At the r2SCAN+rVV10 level, YInSe2 (R-3m) shows a bulk modulus of 43 GPa.
At the r2SCAN level, Fe3Ga3Ge2 (P-1) shows a bulk modulus of 95 GPa.
According to r2SCAN+rVV10, In3Se (R-3m) has a bulk modulus of 43 GPa.
At the r2SCAN+rVV10 level, Ca2TiSnSi2O10 (P-1) shows a bulk modulus of 131 GPa.
At the r2SCAN level, CuNiGe2O6 (P-1) shows a bulk modulus of 115 GPa.
At the r2SCAN+rVV10 level, BaSn3S4 (R-3m) shows a bulk modulus of 57 GPa.
At the r2SCAN level, ThSi (Cmcm) (non-spin-polarized) shows a bulk modulus of 100 GPa.
At the r2SCAN level, Zn3SeS2 (Cc) shows a bulk modulus of 74 GPa.
According to r2SCAN, Sc2TiN3 (C2/m) has a bulk modulus of 240 GPa.
According to r2SCAN, La3Rh2In3 (P-62m) has a bulk modulus of 71 GPa.
At the r2SCAN level, V3W2 (C2/m) (non-spin-polarized) shows a bulk modulus of 242 GPa.
Measurements on SrF2 (Fm-3m) find a bulk modulus of 70 GPa (cubic, 293 K, polycrystal average from single-crystal data). According to r2SCAN, cubic SrF2 (Fm-3m) has a bulk modulus of 74 GPa.
At the r2SCAN level, Sr3GaN3 (P63/m) shows a bulk modulus of 67 GPa.
At the r2SCAN+U level, Ca3CoNb2O9 (P21/c) shows a bulk modulus of 158 GPa.
At the r2SCAN level, Er2Co2Al (Immm) shows a bulk modulus of 91 GPa.
At the r2SCAN+rVV10 level, BaAs2P (P-1) shows a bulk modulus of 44 GPa.